DFT results

| formula | system | theory | remark | co-adsorption energy of both molecules before reaction (negative if bound) [eV] |
|---|---|---|---|---|
| amorphous SiO2 slab terminated with OH at an areal density of 4.1 nm⁻² | etch step (*O)SiF3 + HCl(g) + NH3(g) → *OH + NH3(g) + SiClF3(g) (HCl breaking the last Si-O back bond, with NH3 as the proton's relay; once the site has reacted with 2 HF), four-coordinate Si site, Si-F = 1.56/1.57/1.57 Å and Si-O = 1.60 Å in the initial state, 1.60 Å bond dissociates, 1.45 nm² periodic cell | r2SCAN+rVV10 | not checked against measurements; a proton is already shared or passed in the adsorbed state; one patch of a glass that a learned potential made; one site of one small amorphous model; the surface is metastable, as it has a lower form | -1.84 |
| amorphous Si3N4 with 4.3 NH2 and 4.3 NH per nm² | etch step (*N)2(*NH)Si(NH2) + HF(g) + H2O(g) → (*N)2(*NH)SiF + H2O(g) + NH3(g) (HF replacing NH2, with H2O as the proton's relay), at the Si that starts bonded to N at 1.71, N at 1.71, N at 1.81 and N at 1.85 Å, whose 1.71 Å bond breaks, 1.16 nm² cell | r2SCAN+rVV10 | not checked against measurements; one patch of a glass that a learned potential made; one site of one small amorphous model; the surface is metastable, as it has a lower form | -1.74 |